formula, system, method, remark, "ETS − EIS, with the adsorbed reactant as initial state [eV]", transition-state energy relative to the separately adsorbed products [eV], "Ea,app (from the gas-phase reactant) [eV]"
cleavage of HF* to F* + H* on Ru(0001) with a preadsorbed O adlayer of areal density 9.8 nm⁻², simulation cell of 1.02 nm² in the surface plane, r²SCAN+rVV10//rev-vdW-DF2, the same calculation in rev-vdW-DF2 missed its lab check on clean surfaces' barriers, 1.01, 0.80, 0.32